First-principles data

- transition state for the gas-phase ligand-exchange reaction IrH₃F₃ + SiH₄ → IrH₄F₂ + SiH₃F, quartet path, step 1 of 2: ωB97X-D3(BJ) length of the Ir–F bond that is cleaved in the reaction 2.23 Å, MBO(Ir–F) for the bond broken during the reaction 0.17, length of the Si–H bond that is cleaved in the reaction 1.55 Å, MBO(Si–H) for the bond broken during the reaction 0.75, Ir-H bond distance (bond that forms during the reaction) 3.51 Å, Mayer bond order of the new Ir–H bond made by the reaction 0.00